amorphous InGaZnO4 of low density (5.24 g/cm³), In atom (bonded to 6 O; to 5 O without the defect; 2.78 Å from the defect) at interstitial H (charge -1; as a hydroxyl; nearest metals Ga at 2.5 Å, In at 2.6 Å, In at 2.8 Å, In at 2.8 Å and In at 3.1 Å) by DFT (r2SCAN) (remark: such values missed their lab check, which had only other elements; a learned potential made the glass; metals trap two of the electrons, and in HSE06 such forms are almost never as stable as charge +1) => quadrupole coupling C_Q of ¹¹⁵In 224 MHz, field-gradient asymmetry η 0.49
the gas-phase reaction SiH2Me2 + H2O → SiH2Me(OH) + CH4 by PBE0-D3(BJ) (remark: not checked against measurements; the barrier from the reactants' complex may be much higher) => activation enthalpy at 298 K (one step, from separated reactants) 176.0 kJ/mol, activation entropy at 298 K and 1 bar (one step, from separated reactants) -141 J/(mol K)
tetragonal NbAl<sub>3</sub> (niobium trialuminide) [I4/mmm, tetragonal], (100) slab, axes: 3.8 × 3.8 × 8.6 Å by r²SCAN+rVV10//rev-vdW-DF2 (remark: not checked against measurements) => surface energy 2.4 J/m²
Mo(110) slab with a C<sub>2</sub>H<sub>5</sub> adsorbate layer, 1.12 nm² cell by optB88-vdW//rev-vdW-DF2 (remark: a forced packing, past saturation) => mean formation energy per adsorbate (9.8 per nm², against CH4(g) and H2(g)) 1.66 eV
diamond cubic silicon [Fd-3m, cubic], B-Zn pair (B<sub>Si</sub>–Zn<sub>Si</sub>), charge 0, spin 1/2, about Cs symmetry, nucleus: Si with 3 Si at 2.32 to 2.36 Å and 1 Zn at 2.42 Å, with the most spin, mean of 2 alike by r²SCAN on HSE06 geometries (remark: the ground state is unsure; probably depends on the cell's size) => net spin on the atom (in its Voronoi cell) 0.127 electrons
TS2 for cleavage of the Ga–As bond of the GaAs model cluster Ga(OH)<sub>2</sub>(H<sub>2</sub>O)-AsH<sub>2</sub> by H<sub>3</sub>PO<sub>4</sub> in water, 3 further explicit waters, etchant at 1 mol/L, a path on which the metal first binds the new group; at this point: 2 H transfers by B3LYP-D4/C-PCM => Ga-As distance (bond to the leaving group) 2.431 Å, magnitude of the imaginary frequency 1058 cm-1
dissociative attachment of a free electron to MgH(OH) (gas phase, products Mg(OH)⁻ and H) by r²SCAN-D4//ωB97X-D3(BJ) (remark: not checked against measurements) => thermochemical threshold energy at 0 K 1.83 eV
gas-phase dissociative electron attachment e⁻ + ScCl2(SMe) → ScCl2 + SMe⁻ by r²SCAN-D4//ωB97X-D3(BJ) (remark: not checked against measurements) => thermochemical threshold energy at 0 K 2.06 eV
Te-doped GaAs (F-43m, 6.9×10²⁰ cm⁻³, 3.12% of As sites substituted), periodic array of neutral dopants, at the undoped r2SCAN lattice, no spin-orbit coupling by HSE06 on r²SCAN geometries (remark: not checked against measurements) => shift of the valence band edge on doping (aligned at the host's cores) -0.056 eV, spectral weight kept by the valence band edge 100 %, share of the valence band edge on Te 2.9 %, shift of the conduction band edge on doping (aligned at the host's cores) -0.039 eV, spectral weight kept by the conduction band edge 97 %, share of the conduction band edge on Te 0.7 %
cubic AlSb (aluminum antimonide) [F-43m, cubic], Se_Sb at the (111) intrinsic stacking fault, charge +1 by HSE06 on r²SCAN geometries (VASP) (remark: not checked against measurements; uncertain by about 0.005 eV from the potential step across the fault) => segregation energy (on the site nearest the fault plane, negative if bound, from the side of the polar fault on which the guest's energy is lower) 0.003 eV, segregation energy (on the lowest site near the fault, negative if bound, from the side of the polar fault on which the guest's energy is lower) 0.001 eV
gaseous SnMe2Br, name: bromodimethyltin by B2GP-PLYP-D3(BJ)//ωB97X-D3(BJ) (remark: not checked against measurements) => vertical ionization energy 7.77 eV, adiabatic ionization energy 6.88 eV, vertical electron affinity 1.65 eV, adiabatic electron affinity 2.37 eV, anion vertical detachment energy 2.79 eV
a-Al<sub>2</sub>O<sub>3</sub> (7.2 F/nm²), surface F atom (bonded to Al; 0.1 Å below the adsorbate-free surface's top heavy atom) beside intact adsorbed TiCl4, coverage 0.90 per nm² by r²SCAN+rVV10 (remark: one small patch, and a learned potential made the glass; the surface is metastable, as it has a lower form; partly dissociated, with a bond stretched by over 18%; a bond of the surface opens) => bond length F-Al 1.63 Å